First-principles data

Crystal; System; Method; Remark; Integrated IR absorption intensity per cell, polarised along the surface normal [km/mol]
(2×1) reconstruction of clean Si(001); band of the Si-H stretch of SiH bonded to three Si (one mode per cell) at the reacting site after the step Si2H6(g) → Si2H5* + H* (at the two atoms of one dimer (bare Si and bare Si)), lateral cell size 2.4 nm²; rev-vdW-DF2; "not checked against measurements; the product may have lower forms"; 9.1